Calculated properties

| formula | space group | case | theory | remark | result |
|---|---|---|---|---|---|
| hydroxylated monoclinic HfO2(001), with 7.6 bridging OH per nm² | - | surface O atom (bonded to 2 Hf; accepting an H bond from N; 0.8 Å below the adsorbate-free surface's top heavy atom) beside reacted HfCp(NMe2)3 (turned into C11H24HfN3 (with H from the slab, on Hf and O)), coverage 0.95 per nm² | r²SCAN+rVV10 | other products may be lower | min. O-Hf bond distance 2.00 Å; d<sub>max</sub>(O–Hf) 2.03 Å; hydrogen-bond distance to the H of the donor N–H group 1.62 Å |
| amorphous indium gallium zinc oxide with an atomic ratio of In:Ga:Zn = 3:1:1 | - | H on metal at interstitial H (charge -1) | LAK on r²SCAN geometries | such values missed their lab check, which had only other elements; a learned potential made the glass; some sites aren't minima in HSE06; some sites include a lasting rearrangement of the glass; most sites probably have a lower form | ²H C_Q magnitude (mean of 32 sites) 0.056 MHz; ²H quadrupole coupling e²qQ/h (C_Q), smallest magnitude among 32 sites 0.028 MHz; max abs(C_Q) for ²H over 32 sites 0.107 MHz; 1σ scatter of absolute ²H C_Q values over 32 sites 0.017 MHz; ²H quadrupole coupling constant magnitude C_Q averaged over the 14 sites where the ²H bonds to 2 In 0.047 MHz; size of the quadrupole coupling C_Q of ²H, mean over the 4 sites where it's bonded to 1 In and 1 Ga 0.073 MHz |
| hexagonal WC (tungsten carbide) | #187 | freestanding 0.71 nm (0001) film, 5 atomic layers, W-terminated on both sides, ordered F adlayer of 6.8 atoms/nm² on the top surface | RPBE on rescaled r²SCAN geometries | - | density of states at the Fermi energy per conductor atom 0.511 states/(eV atom) |
| bare (10-10) surface of AlN | - | ordered monolayer of the thiol C2H6S (R-SH → RS* + H*, R = ethyl, H* on a surface anion) | BEEF-vdW on rev-vdW-DF2 geometries | not checked against measurements; a small difference, which magnifies errors | incremental reaction energy per added molecule (2.59 → 3.24 nm⁻², negative if exothermic) -3.0 eV; incremental reaction energy per added molecule (3.24 → 4.32 nm⁻², negative if exothermic) -2.5 eV |
| amorphous In-Zn-O with In:Zn = 1:1 | - | In atom (bonded to 6 O; 3.97 Å from the defect) at an O vacancy holding two H (charge 0; as two H on metals; the missing O was bonded to 3 In; nearest metals In at 1.9 Å, In at 2.3 Å, In at 2.4 Å, Zn at 3.2 Å and Zn at 3.3 Å) | r2SCAN | not checked against measurements; a learned potential made the glass; includes a lasting rearrangement of the glass; with the core hole its sign may differ | initial-state In 1s core-level shift (CLS) from the mean In binding energy in the defect-free film -0.10 eV; change in the atom's initial-state In 1s binding energy on introducing the defect 0.24 eV |
| hydroxylated β-Ga<sub>2</sub>O<sub>3</sub>(010) surface with 5.8 terminal and 5.8 bridging OH groups per nm² | - | O atom (in C2H6GaO; bonded to H and Ga, and to Ga of the surface; accepting an H bond from O) of the adsorbed product of the step O-GaEt2* + H2O → O-GaEt(OH)* + C2H6 (earlier: GaEt3 binds at O-H and loses Et as C2H6), adsorbed at an areal density of 0.73/nm² | r²SCAN on r²SCAN+rVV10 geometries | the product may have lower forms | O Bader charge (ground state) -1.29 e; final-state Bader charge of O, including the core-hole charge -0.80 e; Bader electron gain ΔN of the adsorbate in response to core ionization (overestimates the transferred charge) 0.25 |
| gaseous SnF4 | - | name: tin tetrafluoride | G0W0@ωB97X-D3(BJ)//ωB97X-D3(BJ) | - | binding energy of occupied level 1 counted down from the HOMO, degenerate levels counted once 16.0 eV |
| 4H-silicon carbide | - | Rh on the C site, 4H polytype, C k site, charge state -1, Rh relaxed off-site, free-carrier scattering neglected, defect concentration 1×10²⁰ cm⁻³ | r²SCAN + T-matrix and Boltzmann transport | this method missed its lab check on dopants that give free carriers; the defect's scattering is probably a little low | ⟨τ<sub>ph</sub>-def⁻¹⟩ at 2 THz (IFC perturbation only) 0.18 ns⁻¹; ⟨τ<sub>ph</sub>-def⁻¹⟩ at 3 THz (IFC perturbation only) 1.0 ns⁻¹; ⟨τ<sub>ph</sub>-def⁻¹⟩ at 4 THz (IFC perturbation only) 3.9 ns⁻¹; ⟨τ<sub>ph</sub>-def⁻¹⟩ at 6 THz (IFC perturbation only) 36 ns⁻¹; ⟨τ<sub>ph</sub>-def⁻¹⟩ at 8 THz (IFC perturbation only) 140 ns⁻¹; ⟨τ<sub>ph</sub>-def⁻¹⟩ at 12 THz (IFC perturbation only) 110 ns⁻¹ |
| SiH<sub>3</sub>SiH<sub>2</sub>SiH<sub>2</sub> adsorbed on the Cl-precovered (8.1 nm⁻²), Si-terminated (112) surface of tetragonal MoSi<sub>2</sub> | - | lateral cell area: 1.24 nm² | rev-vdW-DF2 | the surface itself rearranges; the layer rearranges into a higher form than its reference, and a lower one may exist; the layer has a lower arrangement that the search missed; may include a further rebuilding of the surface | net QTAIM charge on the adsorbate 0.22 e; adsorbate-induced work function change -0.30 eV; highest unscaled harmonic adsorbate frequency ω<sub>max</sub> 2172 cm⁻¹ |
| HfZrO<sub>4</sub> (HZO) | #7 | Sr on the Hf site adjacent to Ta on the Hf site, polar orthorhombic, layer-by-layer Hf/Zr ordering on (001), defect charge -2, total spin 1/2, defect point group ≈ C1 | PBEsol on HSE06 geometries | - | total hafnium spin population 0.03 electrons; total oxygen spin population 0.26 electrons; total strontium spin population 0.00 electrons; total tantalum spin population 0.54 electrons; total zirconium spin population 0.18 electrons |
| monoclinic ZrO2 | P21/c | Sc on Zr's site next to Ta on Zr's site, charge -1, spin 1/2, about C1 symmetry, nucleus: Zr with 7 O at 2.05 to 2.28 Å, 3.45 Å from the atom with the most spin | PBEsol on HSE06 geometries | not checked against measurements | ⁹¹Zr nuclear quadrupole coupling constant (NQCC) -21.8 MHz |
| Rh(C2H4)2Cp adsorbed on Rh(100) | - | - | rev-vdW-DF2 | an adsorbate's ring lies on the surface, and has nearly left its metal; some starts fell apart, so it may be short-lived | ΔZPVE on adsorption -0.18 eV; net QTAIM charge on the adsorbate -0.30 e; change in work function due to adsorption of one adsorbate per 1.82 nm² -0.84 eV; highest unscaled harmonic adsorbate frequency ω<sub>max</sub> 3100 cm⁻¹ |